compound	space group	case	functional	remark	maximum atom-resolved spin moment [Bohr magnetons]	expt.
Y2Co2In	P4/mbm	-	LDA	doubtful	0.239	-
MnAlSi (0 1 0) surface	Pnma	7.6 Å film	LDA	-	3.350	-
KOsF6	R-3	-	HSE06	-	1.511	-
Rb3LaCl6	R-3	neutral vacant rubidium site (site 2 of 2), 30-atom cell	r2SCAN	-	0.109	-
A-site-ordered perovskite YMn3Al4O12	-	-	vdW-DF-cx+U	not the ground state	3.870	-
Sr4IrO6	R-3c	-	mTASK	-	0.651	-
La3UAs4	Pm-3m	-	HISS	doubtful: the cells may be in different spin or electronic states, so their differences needn't come from the stated change	2.669	-
CsNiBr3	P63/mmc	-	r²SCAN+rVV10	-	1.550	-
NaLi2CrO4 (1 0 0) surface	I-42m	10.0 Å film	HSE06	-	0.862	-
protactinium(IV) chloride (PaCl4)	I41/amd	(0 0 1) surface plane, 11.2 Å film	TASK	-	1.150	-
inverse spinel diiron nickel tetraoxide	Imma	-	r2SCAN	-	4.103	NiFe2O4 (Fd-3m): ordered moment = 4.73 μB (for Fe, octahedral site, neutron diffraction)
ZnVO3	Cmcm	-	BEEF-vdW	-	0.997	-
LaMnF5	C2/c	-	r2SCAN	not the ground state	4.380	-
Ba6Ni5O15	R32	-	PBEsol+U	-	1.719	-
Cs2ScCoBr6 (10-10) surface	P-3m1	19.7 Å film	HSE06	-	1.961	-
CoAgCu (0 0 1) surface	C2/m	13.5 Å film	HSEsol	doubtful: the cells may be in different spin or electronic states, so their differences needn't come from the stated change	2.026	-
Ge2SiN4	I41/amd	gallium-on-germanium substitution, 1 in 8	mBJ	-	0.124	-
FeCo3Al2	P4/mmm	Cu substituting for Co (8-fold site), 1 in 12	HSEsol	-	3.246	-
InMnVF6	P312	-	PBEsol	-	4.322	-
Na3CrCl6	P-31c	-	r2SCAN	-	2.834	-
Mn2CoO6	C2/m	-	HSEsol	not the ground state	2.806	-
BaOsF6	R-3	(11-20) surface, 3.7 Å film	r2SCAN	-	1.176	-
Hf2ZrCo3 (1 1 0) surface	P4/mmm	8.8 Å film	HSE06	doubtful	1.619	-
Ba3FeO4	R-3c	gallium-on-iron substitution, 1 in 4	PBEsol	-	2.909	-